First-principles data

At the DFT-PBEsol level, BiTeS2O in P4/nmm, #129 shows a lowest optical phonon at the zone centre (negative if imaginary) of 31.56 cm⁻¹. At the DFT (r2SCAN) level, BaCa3Pd(10-10) surface in P6_3/mmc, #194 (21.1-Å-thick slab) shows a work function of 2.49 eV. At the DFT (r2SCAN) level, TiNb3Mo2Al4 in P1, #1 shows a formation energy of -0.26 eV/atom. At the AM05 level, a neutral vacant Mg site (Va_{Mg}) in MgTiPd in P4/nmm, #129 (supercell size: 54 atoms, reference: pure elements) (remark: doubtful: it includes the strain energy of another functional's geometry) shows a formation energy of 1.67 eV. At the HISS level, Zr5Ag(101) surface in P4/mmm, #123 (12.2-Å-thick slab) shows a work function of 3.40 eV. At the r2SCAN+D3(BJ) level, the (010) surface of LaY2ScO6 in Cm (5.6 Å film) shows a surface energy of 1.51 J/m2. At the r2SCAN+SOC level, Sr2Pd2Bi3(100) surface in C2/m, #12 (10.6-Å-thick slab) (remark: doubtful: it includes the strain energy of another functional's geometry) shows a surface energy of 0.38 J/m2. According to mBEEF, NbP4 in C2/c, #15 has a density of states within about 0.4 eV of the Fermi level of 0.407 states/eV per atom. At the MACE-MPA-0 (machine-learned potential) level, Ti4NbRu5 in P4/mmm shows a volume of 14.8 Å³/atom. At the SevenNet-l3i5 (machine-learned potential) level, K2Li2PbO4 in C2/m, #12 shows a volume of 14.2 Å³/atom. According to DFT-PBEsol, Ag2Al in C2/c, #15 has a formation energy of -0.11 eV/atom. At the DFT (r2SCAN) level, TaNiGa in P-6m2 shows a lattice constant a of 4.129 Å, a lattice constant c of 2.869 Å, a density of 12.12 g/cm³, a mean distance to the nearest neighbour of 2.517 Å and a shortest distance between two atoms of 2.384 Å. According to DFT (r2SCAN), Si at the Al position (Si_{Al}) in SrTaIr2Al in I-4m2, #119 (1 out of 5) has a density of states within about 0.4 eV of the Fermi level of 0.695 states/eV per atom. At the EV93 level, Fe2Si in P-3m1, #164 shows a density of states within about 0.4 eV of the Fermi level of 0.579 states/eV per atom, a spin polarisation near the Fermi level of 35.43 % and a largest spin moment on one atom of 2.614 μB. According to DFT (r2SCAN), Sb at the Sn position (Sb_{Sn}) in Sc6AlSn in P4/mmm, #123 (1 out of 4) has a density of states within about 0.4 eV of the Fermi level of 1.450 states/eV per atom. According to DFT-PBEsol, Li at the Mg position (Li_{Mg}) in CaMg2Au2 in I4/mmm, #139 (1 out of 10) has a substitution energy of 0.07 eV.